Simulation summary

formula & space group & case & measured & theory & remark & result \\
\hline
Ti adatom on a free-standing InSe monolayer containing a single top-layer Se vacancy & - & at the transition state for crossing the sheet & - & r2SCAN+rVV10 & - & deformation energy, E$_{def}$, of the 2D sheet 2.84 eV \\
gaseous Mo(C2H5)I(CO)5 & - & - & - & ωB97X-D3(BJ) & a species has a lower, rearranged form & total dipole moment 3.27 D \\
cubic TiN & Fm$\bar{3}$m & chlorine atoms randomly occupying nitrogen lattice sites, concentration 24% on the nitrogen sublattice, 12.0 per 100 sites overall & - & DFT (PBEsol) & - & rms displacement u$_{rms}$ of atoms from their lattice sites 0.29 Å; largest principal strain against the perfect crystal at equal volume (in any cell, uncertain by up to 2 points) 2.6 % \\
amorphous Si$_3$N$_4$, surface groups: 4.3 NH$_2$/nm² + 4.3 NH/nm² & - & methoxo(methyl)bis(methylcyclopentadienyl)hafnium adsorbed on a full inhibitor layer of acetylacetone (enol) (bound by Hacac + NH2* → C5H7O2* + NH3; 3.4 per nm²), less one molecule per cell,, supercell area of 1.16 nm² & - & transition-state theory on ωB97M-V//r2SCAN+rVV10 & not checked against measurements; one patch of a glass that a learned potential made; the slab has a lower form; with estimated vibrations & Arrhenius desorption activation energy of the intact molecule at 250 °C 0.98 eV; log10 of the first-order rate constant for molecular desorption in s⁻¹ at 150 °C 7.1; log10 of the first-order rate constant for molecular desorption in s⁻¹ at 250 °C 9.3; log10 of the first-order rate constant for molecular desorption in s⁻¹ at 350 °C 10.8 \\
rutile cell of 8 TiO$_2$ formula units in which zirconium replaces 2 of the titanium atoms & - & single quasi-random cell, stress σ = 0, SG P1, a ≤ b (ideal rutile axes) & - & r2SCAN+rVV10 & this method missed its lab check; the cell is polar, so this may be a frozen ferroelectric's response; undoped rutile TiO2 comes out much too soft & frequency of the soft mode polarized along a 58 1/cm; b-axis soft-mode frequency 45 1/cm; soft-mode wavenumber along c 188 1/cm; soft-mode share of the a-axis lattice permittivity 0.15; soft-mode dielectric strength normalised to the sum over all polar phonons (E ∥ b) 0.33; soft-mode share of the c-axis lattice permittivity 0.64 \\
AlH$_2$(CH$_3$CH(CH$_3$)O) surface species on Al-terminated Al$_3$Ti(110) & - & - & - & r2SCAN+rVV10//rev-vdW-DF2 & the same calculation in rev-vdW-DF2 missed its lab check & adsorption energy, with more negative values meaning stronger binding -2.66 eV; energy of formation from Al(s), CH$_4$(g), H$_2$O(g) and H$_2$(g) -0.07 eV \\
Cl substituting for Se in free-standing monolayer 1T-HfSe$_2$ & - & - & - & r2SCAN+rVV10 & depends on the cell's size; a lower bound, as the guest's own compounds aren't counted; not checked against measurements & E$_f$ (q = 0, Hf-rich, μ_Cl from Cl$_2$ gas) -2.77 eV; E$_f$ (q = 0, Se-rich, μ_Cl from Cl$_2$ gas) -0.57 eV \\
gas-phase dissociation SiMe2F⁻ → SiMe2 + F⁻ & - & - & - & ωB97M-V//ωB97X-D3(BJ) & not checked against measurements & dissociation energy at 0 K 3.27 eV \\
dimer-reconstructed Si(100)-(2×1) surface with each dimer atom capped by one F & - & etch step (*Ge)2(*GeF)SiF + F(g) → (*Ge)2SiF2 + *GeF• (F• breaking the Si-Ge dimer bond, from the Si side; Ge in place of three of the site's Si neighbours), cell area 1.18 nm² & - & RPBE//r2SCAN+rVV10 & not checked against measurements & product energy with respect to the separated reactants -3.85 eV \\
low-density amorphous InGaZnO$_4$ (4.75 g/cm³) & - & In atom (with a share of the trapped electrons; neighbours O at 2.09, 2.13, 2.22 and 2.23 Å; nearest metal In at 2.72 Å; 3.64 Å from the defect) at interstitial H (charge -1; as a hydroxyl; nearest metals Ga at 2.4 Å, Zn at 2.6 Å, In at 2.8 Å, Zn at 3.3 Å and Zn at 3.4 Å) & - & r2SCAN ΔSCF & not checked against measurements; a learned potential made the glass; metals trap two of the electrons, and in HSE06 such forms are almost never as stable as charge +1; includes a lasting rearrangement of the glass; without the cell's charged background, about 0.2 eV higher per unit of positive charge & In 3d binding energy relative to the average for indium in the defect-free film -0.68 eV \\
one additional F atom incorporated in an amorphous MoN matrix & - & mean of the model structures & - & r2SCAN on a learned potential's geometries & a learned potential made the glass & mean hop length along the easiest endless path 1.3 Å \\
Ir(111) slab with a p(2×2) array of O adatoms in threefold fcc positions (¼ monolayer) & - & surface O atom (bonded to H, and to Si of the adsorbate; 2.0 Å above the adsorbate-free surface's top heavy atom) beside reacted SiH2Cl2 (split into ClHSi (on Ir and O), OH (with O from the slab, with no bond to the surface) and Cl (on Ir)), adsorbed at a surface density of 0.98 × 10¹⁴ per cm² & - & r2SCAN on r2SCAN+rVV10 geometries & other products may be lower & net Bader charge of the oxygen atom in the ground state -1.47 e; Bader charge on core-ionised O, counting the hole's positive charge -1.06 e \\
β-phase Ga$_2$O$_3$ (C2/m) doped on Ga sites to Ti/(Ti + Ga) = 2.5 at.% (9.5×10²⁰ Ti atoms/cm³) & - & dopants: neutral and periodic, site neighbors: 6 O, lattice: undoped r2SCAN, SOC: off & - & LAK on r2SCAN geometries & not checked against measurements; dopant states pin the Fermi level, so the carrier count is an estimate & Fermi level relative to the conduction band minimum 0.121 eV \\
niobium–hafnium neutral-atom pair in isolation & - & lowest electronic state found, relative to the separated-atom limit & - & scalar-relativistic Hartree-Fock & not checked against measurements & interaction energy ΔE$_{int}$ at 0.8 Å 592.3 eV; interaction energy ΔE$_{int}$ at 0.9 Å 358.4 eV; interaction energy ΔE$_{int}$ at 1 Å 219.4 eV \\
the reaction Al(CH3)3(g) + 1/3 [CuI]3(g) → Cu(s) + Al(CH3)2I(g) + CH3(g) & - & - & - & RPBE//rev-vdW-DF2 & this method missed its lab check, putting depositions too far uphill & electronic energy change of the reaction, ΔE 0.97 eV; Gibbs reaction energy at 200 °C, all gases at 1 bar each 0.50 eV; Gibbs reaction energy at 300 °C, all gases at 1 bar each 0.41 eV; Gibbs reaction energy at 400 °C, all gases at 1 bar each 0.33 eV \\
product complex of the vapor-phase ligand redistribution MoO$_2$F$_2$ + AlH(CH$_3$)$_2$ → MoH(O)$_2$F + Al(CH$_3$)$_2$F & - & multiplicity = 1 & - & ωB97X-D3(BJ) & - & r(Al–F) for the bond made in the reaction 1.80 Å; Al-F Mayer bond order (bond formed by the reaction) 0.62 \\
the gas-phase dissociation InHBr2⁻ → InBr2⁻ + H & - & - & - & ωB97M-V//ωB97X-D3(BJ) & not checked against measurements & dissociation energy at 0 K 1.28 eV \\
unsupported slab model of β-Ga$_2$O$_3$(010) built from 10 cation layers of the C2/m crystal & - & indexed with a = 12.2 Å, b = 3.0 Å, c = 5.8 Å, coverage of 10 H$_2$O per 69 Å² on each surface & - & PBEsol on r2SCAN+rVV10 geometries & not checked against measurements; some molecules are loosely bound and turn easily; sensitive to the arrangement of H & magnitude of the vacuum-level step across the film 0.00 eV \\
tetragonal (P42/nmc) ZrO2 with Si on 18.8% of the cation sites & - & stress-free, one quasi-random Zr26Si6O64 cell & - & r2SCAN+rVV10 & not checked against measurements; the tetragonal cell is distorted, and is tetragonal only on average & B$_H$ 179 GPa; G$_H$ 65 GPa \\
tetragonal CuAl$_2$ & I4/mcm & freestanding 1.87-nm-thick (101)-oriented thin film, atomic layers: 30, termination: Al on Cu (both faces), unrelaxed first interlayer spacing: 0.34 Å, temperature: 300 K, current direction: [1$\bar{1}$$\bar{1}$] & - & RPBE on rescaled r2SCAN geometries & not checked against measurements & Sharvin conductance per unit width with E$_F$ shifted by -0.2 eV 14.2 G₀/nm; Sharvin conductance per unit width with E$_F$ shifted by -0.1 eV 14.9 G₀/nm; Sharvin conductance per unit width with E$_F$ shifted by +0.1 eV 14.4 G₀/nm; Sharvin conductance per unit width with E$_F$ shifted by +0.2 eV 14.1 G₀/nm \\
rearranged OH-bearing amorphous SiO$_2$ slab with 4.1 Cl atoms per nm² in place of OH & - & reaction OH(surface) + 1/2 Cl2(g) → Cl(surface) + 1/2 O2(g) + 1/2 H2(g), cell area 1.45 nm² & - & r2SCAN+rVV10 & not checked against measurements; a rebuilt layer, which a real surface needn't reach; one patch of a glass that a learned potential made & mean reaction energy between zero coverage and this coverage 1.75 eV \\
wurtzite-phase ZnO (10$\bar{1}$0) surface without adsorbates & - & etch step CH2F2(g) → CH2F (on 1 O and 1 Zn) + F (on 1 Zn) (CH2F2 breaking its C-F bond), in-plane cell area of 1.34 nm² & - & r2SCAN+rVV10 & - & ZPE correction to E$_a$ (adsorbed state → TS) -0.05 eV; zero-point vibrational energy (ZPVE) contribution to the transition state energy relative to isolated reactants -0.02 eV; ZPE(adsorbed reactant state) − ZPE(separated reactants) 0.04 eV; ΔE$_{ZPE}$ for forming the product from the separated reactants -0.01 eV \\
Hf$_{0.5}$Zr$_{0.5}$O$_2$:Ca (Pca2₁, 3.12% cation-site substitution, 1.56% of O sites vacant for charge balance) & - & single-domain (001) epitaxial film at +2% in-plane biaxial strain, single Zr$_{16}$Hf$_{15}$CaO$_{63}$ SQS, 1 ∥ long axis, 3 ∥ polarization defined relative to the fluorite phase & - & r2SCAN+rVV10 & - & e33^clamped-ion 0.55 C/m²; ionic contribution to the piezoelectric coefficient e33 -2.55 C/m²; clamped-ion elastic constant C33 411 GPa \\
RuAl (CsCl structure) Σ3 (111)[1$\bar{1}$0] STGB containing interstitial N & - & GB solute coverage = 3.24 atoms nm⁻² & - & PBEsol + Landauer transport & the same calculation in r2SCAN missed its lab check on pure metals' clean boundaries; the solute hardly binds there; the solute's site lies off the boundary plane; the functionals differ widely on the added resistance; may not be converged & segregation-induced change in GB specific resistance -0.21 fΩ m²; area-normalized resistance 1.29 fΩ m²; average probability of electron reflection 64.1 %; G/A (Landauer) 0.4978 ×10¹⁵ S/m² \\
an adlayer of atomic N on Mo/Si-terminated tetragonal MoSi2(110) & - & 1.25 nm² cell & - & rev-vdW-DF2 & - & work function Φ at 0.8 nm⁻² 4.57 eV; q$_{Bader}$ per adsorbate (average, 0.8 nm⁻²) -1.98 e; work function Φ at 2.4 nm⁻² 4.78 eV; q$_{Bader}$ per adsorbate (average, 2.4 nm⁻²) -1.97 e \\
HCOO(ads) on CH$_3$C-precovered Rh(111) with a CH$_3$C areal density of 4.0 × 10^14 cm⁻² & - & A = 1.01 nm² & - & RPBE//rev-vdW-DF2 & the same calculation in rev-vdW-DF2 missed its lab check on clean surfaces & formation energy referenced to gas-phase H$_2$O, CH$_4$ and H$_2$ 2.19 eV; change in E$_{ads}$ with respect to the pristine surface (positive = less strongly bound) 0.19 eV \\
NbSi2 & P6422 & (11-20) surface, outer planes as cut: Si2/Nb2Si2/NbSi2/Si2 at depths of 0.0/0.1/1.3/2.4 Å & NbSi2 (P6222): work function 4.18 eV (298 K) & r2SCAN+rVV10//rev-vdW-DF2 & not checked against measurements & work function Φ 4.22 eV \\
wurtzite Al0.75Sc0.25N with Lu on 4.17% of the cation sites & - & stress-free, one quasi-random Al34Sc12Lu2N48 cell, single domain & - & DFT (r2SCAN) & the same calculation in r2SCAN+rVV10 missed its lab check & piezoelectric coefficient d$_{33}$ 15.1 pm/V; piezoelectric coefficient d$_{31}$ -5.7 pm/V; piezoelectric coefficient d$_{15}$ -2.6 pm/V; piezoelectric strain coefficient d33,f of a laterally clamped film, along c 9.09 pm/V \\
reaction Mo(acac)* → Mo(CH3C(O)CC(CH3)O)* + H* on Mo(110) & - & acac: acetylacetonate & - & optB88-vdW//rev-vdW-DF2 & this method puts whole depositions too far uphill & Δ$_r$E for separately adsorbed species -0.37 eV \\
overlayer of NO species on the ScSi(010) slab terminated by both Sc and Si atoms (bulk axes c < a < b) & - & A = 1.16 nm² & - & r2SCAN+rVV10//rev-vdW-DF2 & not checked against measurements; the surface itself rearranges; at best metastable in rev-vdW-DF2; the program warned about an electronic state & coverage-averaged adsorption energy at 6.9/nm², per adsorbate, negative when stable -3.52 eV \\
rupture of the Ge–H bond in Ge(GeH$_3$)$_2$F-H (a cluster representing germanium) on reaction with OH⁻ in aqueous medium & - & 3 extra explicit H2O, [etchant] = 1 M, associative pathway & - & ωB97M-V/SMD//B3LYP-D4 & this method missed its lab check; the change with temperature is unreliable; rough, as its top isn't a saddle; ωB97M-V's barriers for Ge and SiGe are far above those from measured etch rates & activation free energy at 80 °C (largest rise from the reactants or any earlier minimum) 104.2 kJ mol⁻¹; log10 of the pseudo-first-order Eyring rate constant per bond in s⁻¹ at 80 °C and 1 mol/L etchant -2.6 \\
sulfur–osmium neutral-atom pair in isolation & - & lowest state identified, spin-unrestricted SCF & - & scalar-relativistic r2SCAN & - & N↑ − N↓ at 0.3 Å separation 2; N↑ − N↓ at 0.35 Å separation 2; N↑ − N↓ at 0.4 Å separation 2; N↑ − N↓ at 0.45 Å separation 2; N↑ − N↓ at 0.5 Å separation 2; N↑ − N↓ at 0.6 Å separation 2 \\